Formula, Symmetry, Theory, Average electron effective mass [m₀]
GaAl3Sb3As, Pm, HLE17, 0.07
PoGa2S4, I4/m, TASK, 0.55